DFT results

Calculations on Al2Sc2S2F7 in I4/mmm, tetragonal with DFT (r2SCAN) yield a density of 3.09 g/cc, an energy relative to the most stable decomposition products of 25 meV/atom, an E_coh per atom of 5.52 eV/atom and a DOS at E_F of 0.16 per eV per atom.
Calculations on the tungsten osmium silicide W4OsSi10 in I4/m, tetragonal with a learned potential, on a structure that the potential relaxed and DFT didn't yield a volume after relaxation with a machine-learning interatomic potential instead of DFT of 13.31 Å³/atom, a MLFF formation energy E_form of the MLFF-optimised structure without DFT re-optimisation of -0.226 eV/atom and a MLIP energy above competing phases (MLIP-relaxed structure, no DFT relaxation) of 94 meV/atom.
Calculations on the cobalt aluminum oxide CoAlO3 in C2/m, monoclinic with DFT (r2SCAN) yield an atomic volume of 9.3 Å³/atom.
With DFT (r2SCAN), we obtain for Ga2Ti2Sn2O9 in P21 a net spin moment of 0.00 Bohr magnetons per atom.
With DFT (r2SCAN), we obtain for Ti3B8O6N8 in P-1, triclinic an atomic volume of 9.9 Å³/atom.
Calculations on half-Heusler RuHfSb(1 0 0) surface with DFT (r2SCAN) yield a surface energy of 1.52 J/m2.
Calculations on rhombohedral Sb2Se3 in R-3m, rhombohedral with r2SCAN+D4 yield a ΔE_f of -0.27 eV/atom. Experiment gives Sb2Se3 (orthorhombic, Pnma) a formation enthalpy of -127.6 kJ/mol, or -0.2645 eV/atom (298 K).
With hybrid DFT (HSE06), we obtain for AlSb2 in Cmc21 a calculated direct band gap of 1.34 eV and a calculated band gap in the presence of spin-orbit coupling of 0.87 eV.
With DFT (r2SCAN), we obtain for the niobium germanide Nb10Ge7 in P-31m, trigonal a modulus of rigidity of 97 GPa and a Young's modulus E of 247 GPa.
With evGW0 from r2SCAN, we obtain for Zn4GeSiO8 in F-43m, cubic a minimum direct band gap (evGW0) of 5.00 eV.
With DFT (r2SCAN), we obtain for Lu3Ti2Pt3 intermetallic in P6_3/mcm, hexagonal an atomic volume of 19.7 Å³/atom.
With DFT (r2SCAN), we obtain for CeMn26Co27 intermetallic in Pm-3m, cubic an atomic volume of 11.8 Å³/atom.